DFT results

Task: estimate the DFT-PBEsol result for HfTiZn2 (P4/mmm).
Answer: cell volume per atom 16.1 Å3/atom

Task: estimate the rigid-ion Morse (force field) result for orthorhombic SiGeO<sub>4</sub> (#30).
Answer: cell volume per atom 9.1 Å3/atom

Q: What does DFT-PBEsol give for Li3SbS4 (P-43m) (+1% biaxial strain in the (001) plane)?
A: The cell volume per atom is 21.4 Å3/atom.

Q: What does OFR2 give for Y2LaSi6 (P6/mmm)?
A: The cell volume per atom is 19.6 Å3/atom.

Task: estimate the DFT (LDA) result for Y2O2Se (P-3m1) (+3.6% biaxial strain in the (0001) plane).
Answer: cell volume per atom 17.2 Å3/atom

Q: What does MACE-MPA-0 (machine-learned potential) give for hexagonal Sr-Mg compound Sr<sub>5</sub>Mg (#189)?
A: The cell volume per atom is 48.4 Å3/atom.

Q: What does DFT-PBEsol give for tetragonal Pt-Au compound PtAu<sub>4</sub> (#87)?
A: The cell volume per atom is 16.6 Å3/atom.

Q: What does SOGGA give for cubic Ni-Ga-Al compound Ni<sub>2</sub>GaAl (#225)?
A: The cell volume per atom is 11.7 Å3/atom.

Q: What does hybrid DFT (HSE06) give for orthorhombic Sc-Ag-Al-In compound Sc<sub>4</sub>Ag<sub>4</sub>AlIn<sub>3</sub> (#44)?
A: The cell volume per atom is 20.6 Å3/atom.

Q: What does LAK give for hexagonal TiAs (titanium arsenide) (#194) (at 7.5 GPa)?
A: The cell volume per atom is 16.8 Å3/atom.

Task: estimate the hybrid DFT (HSE06) result for monoclinic cesium potassium beryllium bromide CsKBe<sub>2</sub>Br<sub>6</sub> (#8).
Answer: cell volume per atom 34.5 Å3/atom

Q: What does MACE-MPA-0+D3(BJ) (machine-learned potential) give for rhombohedral Ga<sub>4</sub>AlP<sub>3</sub>As<sub>2</sub> (#160) (+3% biaxial strain in the (10-10) plane)?
A: The cell volume per atom is 22.0 Å3/atom.

Task: estimate the MACE-MPA-0 (machine-learned potential) result for tetragonal La-Ti-Pt-Al compound LaTiPt<sub>2</sub>Al (#119).
Answer: cell volume per atom 20.3 Å3/atom

Q: What does DFT (LDA) give for Mg2Cd2HgTe5 (R3m)?
A: The cell volume per atom is 33.0 Å3/atom.

Q: What does DFT (r2SCAN) give for monoclinic Sn<sub>5</sub>Ge<sub>4</sub>Si<sub>3</sub> (#8)?
A: The cell volume per atom is 26.9 Å3/atom.

Q: What does DFT (r2SCAN) give for orthorhombic indium aluminum arsenide InAl<sub>2</sub>As<sub>3</sub> (#44) (-1.2% biaxial strain in the (001) plane)?
A: The cell volume per atom is 24.2 Å3/atom.

Task: estimate the DFT (r2SCAN) result for rhombohedral KFe<sub>2</sub>IO<sub>6</sub> (#146).
Answer: cell volume per atom 13.1 Å3/atom

Task: estimate the r²SCAN+D3(BJ) result for trigonal hafnium titanium sulfide HfTi<sub>2</sub>S<sub>6</sub> (#162) (-0.5% biaxial strain in the (0001) plane).
Answer: cell volume per atom 20.0 Å3/atom

Task: estimate the DFT (r2SCAN) result for Cu2TlAlOSe3 (P1).
Answer: cell volume per atom 20.4 Å3/atom

Q: What does DFT (r2SCAN) give for cubic Hf-Ti-Mo-Ni compound HfTiMoNi (#216)?
A: The cell volume per atom is 15.6 Å3/atom.

Q: What does DFT (LDA) give for cubic tantalum ruthenium arsenide TaRuAs (#216)?
A: The cell volume per atom is 16.9 Å3/atom.

Task: estimate the PET-OMat-S (machine-learned potential) result for cubic platinum silicide PtSi<sub>2</sub> (#225).
Answer: cell volume per atom 16.6 Å3/atom

Task: estimate the hybrid DFT (HSE06) result for Zr2TiN (P63/mmc).
Answer: cell volume per atom 16.6 Å3/atom

Task: estimate the DFT-PBEsol result for PdAg3 (I4/mmm).
Answer: cell volume per atom 16.0 Å3/atom